Computed values

InHBr (C2/m) by HSE06 => calculated band gap Eg 2.51 eV
TiGeO4 (C2/m, monoclinic), (1 1 0) face, film thickness 7.0 Å by HSE06 => valence band maximum below the vacuum level 8.78 eV